Simulation summary

isolated H<sub>2</sub> molecule on unsupported graphene with a V<sub>10</sub> pore (two fused hexagons removed) terminated by 8 H atoms, one per edge atom by transition-state theory on HSE06-D3(BJ) on r2SCAN+rVV10 geometries (remark: not checked against measurements; rough, by a factor of ten or more; no tunnelling) -> log₁₀ of the per-pore translocation rate in s⁻¹ from gas at 25 °C and 1 bar 5.6, log₁₀ of the per-pore translocation rate in s⁻¹ from gas at 400 °C and 1 bar 6.9
wurtzite GaN (space group P63mc), Au on Ga's site, charge +1, spin 3/2, about C3v symmetry, nucleus: Ga with 4 N at 1.94 to 1.95 Å, 5.52 Å from the atom with the most spin, mean of 3 alike by PBEsol on HSE06 geometries (remark: the isotropic part lacks core polarization) -> ⁶⁹Ga isotropic hyperfine coupling -3.10 MHz, axial hyperfine coupling constant b of ⁶⁹Ga (with A∥ = a + 2b) 0.17 MHz
Al<sub>2</sub>O<sub>3</sub> (amorphous, initially bare) after O → S substitution at 5.4 nm⁻², 1.11 nm² cell by r2SCAN+rVV10 (remark: a rebuilt layer, which a real surface needn't reach; one patch of a glass that a learned potential made) -> n<sub>bb</sub>,broken per simulation cell 3
the reaction SiH3CH3* → SiH2CH3* + H* on Si-terminated PtSi(011) (axes b < a < c) precovered with 7.6 F per nm², 1.58 nm² cell by harmonic transition-state theory on optB88-vdW//rev-vdW-DF2 (remark: the same calculation in rev-vdW-DF2 missed its lab check on clean surfaces' barriers; the layer has a lower arrangement that the search missed; the saddle has no imaginary mode on a rigid slab; the surface itself rearranges; counts from the reactant's rearranged layer; the top may be too high, as its layer is in a higher form than the reactant's; may include a further rebuilding of the surface; any barrier to entering the layer is left out) -> log10 of the reactive sticking coefficient at 300 °C, neglecting site blocking by the layer -5.7
CH<sub>3</sub>CH(CH<sub>3</sub>)OH* dissociation to CH<sub>3</sub>CH(CH<sub>2</sub>)OH* + H* on C<sub>2</sub>H<sub>5</sub>/Ru(0001) with 4.9 C<sub>2</sub>H<sub>5</sub> species/nm², 1.02 nm² cell by optB88-vdW//rev-vdW-DF2 (remark: the same calculation in rev-vdW-DF2 missed its lab check on clean surfaces' barriers; the layer has a lower arrangement that the search missed; the search may have missed a lower arrangement of the layer; any barrier to entering the layer is left out) -> apparent activation energy relative to the gas-phase reactant 0.27 eV
CF<sub>3</sub> adsorbed on the Rh(100) surface by rev-vdW-DF2 -> shortest adsorbate-to-substrate C–Rh bond distance 2.04 Å, r<sub>max</sub>(F–C), adsorbate-internal bonds 1.38 Å
cluster of 2 Ag atoms on α-cristobalite SiO<sub>2</sub>(101) terminated by 2.4 OSi(CH3)3 and 2.4 OH groups per square nanometer, lowest flat-lying form by r2SCAN+rVV10 (remark: may include a change of the surface itself; an atom lies within the surface; the flat form isn't level) -> shortest Ag-Ag distance in the cluster 2.54 Å, d<sub>min</sub> to surface H 2.27 Å, cluster net charge from Bader analysis 0.10 e, total Hirshfeld spin moment of the cluster 0.0 Bohr magnetons, cluster adhesion energy referenced to the unrelaxed gas-phase cluster in its supported shape (positive means bound) 1.08 eV
α-BeO, H at an interstitial site, charge +1 by r2SCAN + T-matrix (remark: not checked against measurements; the defect's scattering is probably a little low; a charged defect's resonance can depend on the cell's size; rough, as an atom is too loosely held to be harmonic) -> lowest resonant phonon-scattering frequency, sharp or broad, from the scattering phase shifts 4.3 THz
cubic RuTi (space group Pm-3m), vacancy-assisted Os migration, on Ti's site, paired with a vacancy of Ti by RPBE on r2SCAN geometries (remark: the same calculation in r2SCAN missed its lab check; may not be converged with the cell's size; an upper bound) -> Q at fixed vacancy concentration 2.50 eV
non-crystalline Ga-Zn oxide of metal composition Ga:Zn = 1:5, O atom (bonded to 4 Zn; to 5 Zn without the defect; 3.00 Å from the defect) at an O vacancy holding two H (charge +2; as one H on metal and a hydroxyl; the missing O was bonded to 1 Ga and 3 Zn; nearest metals Ga at 1.7 Å, Zn at 2.1 Å, Zn at 2.1 Å, Zn at 2.3 Å and Zn at 3.4 Å) by DFT-r2SCAN (remark: such values missed their lab check; a learned potential made the glass; the sign means little, as η is near 1) -> ¹⁷O quadrupole coupling constant (C_Q) -1.90 MHz, asymmetry parameter of the nuclear quadrupole interaction 0.91
HfZrO<sub>4</sub> (space group Pc), F–Y complex (F<sub>O</sub>–Y<sub>Hf</sub>), polar orthorhombic phase, Hf and Zr in alternate (001) planes, charge -1, spin 1/2, on the O site with 1 Hf and 2 Zr at a mean 2.11 Å, about C1 symmetry, nucleus: Y with 7 O at 2.15 to 3.00 Å and 1 F at 2.32 Å, part of the defect, 3.9 Å from the atom with the most spin by DFT-HSE06 (remark: hardly checked against measurements for such a metal; this charge is never the stable one; the isotropic part lacks core polarization) -> isotropic hyperfine constant a of yttrium-89 -0.01 MHz, ⁸⁹Y dipolar hyperfine coupling constant T (A∥ = A<sub>iso</sub> + 2T) -0.07 MHz
β-Si3N4(0001) with 6.0 NH2 and 6.0 NH per nm², reaction Ta-N-H* + Si2Cl6 → Ta-N-Si(SiCl3)Cl2* + HCl (next cycle's ligand exchange; following N-H* + TaCl5 → N-TaCl4* + HCl and then N-TaCl4* + NH3 → N-TaCl3(NH2)* + HCl and then N-TaCl3(NH2)* + NH3 → N-TaCl2(NH2)2* + HCl and then N-TaCl2(NH2)2* + NH3 → N-TaCl(NH2)3* + HCl and then N-TaCl(NH2)3* + NH3 → N-Ta(NH2)4* + HCl; the grafted Ta is bonded to one NH of the surface; SiCl3 = trichlorosilyl), 1.50 nm² cell by HSE06-D3(BJ)//r2SCAN+rVV10 (remark: not checked against measurements) -> binding energy of the reactant to the surface (negative if bound) -1.70 eV
tetragonal PbTiO<sub>3</sub>, Sc substituting for Ti, in the growth that favours it most, with chemical potentials relative to the elements of -8.01 eV for Sc and -8.05 eV for Ti by r2SCAN with HSE06 band edges (remark: not checked against measurements) -> ΔE<sub>f</sub>(q = -1) with the Fermi energy at the VBM 1.43 eV, formation energy (E<sub>F</sub> = E<sub>g</sub>/2) -0.10 eV
monoclinic ZrO<sub>2</sub>, Ga–vacancy complex (Ga<sub>Zr</sub>–v<sub>O</sub>), in its lowest form at each charge by DD-r2SCAN (remark: not checked against measurements) -> lowest eigenvalue of the elastic dipole tensor in charge state -1, with the Fermi level at the VBM (positive for lattice expansion) -8.6 eV, elastic dipole tensor, middle principal component, q = -1, E<sub>F</sub> at VBM, positive if the defect expands the lattice -1.2 eV, largest elastic dipole eigenvalue at charge -1, Fermi energy at the valence-band maximum (positive if the lattice expands) 1.2 eV
AlF2I adsorbed on Al-terminated Ni2Al3(10-11) by detailed balance with unit sticking on r2SCAN+rVV10//rev-vdW-DF2 (remark: the same calculation in rev-vdW-DF2 missed its lab check on binding energies) -> log10(k<sub>d</sub>/s⁻¹) for desorption at 200 °C -12.9, log10(k<sub>d</sub>/s⁻¹) for desorption at 300 °C -7.7, log10(k<sub>d</sub>/s⁻¹) for desorption at 400 °C -4.1
bare MgO(100), B atom (bonded to 3 F, and to O of the surface) of intact adsorbed BF3, coverage 0.71 per nm² by HSE06 ΔSCF on r2SCAN+rVV10 geometries (remark: not checked against measurements) -> ΔBE(B 1s) vs. gas-phase BF<sub>3</sub> (reference B bonded to 3 F) -4.27 eV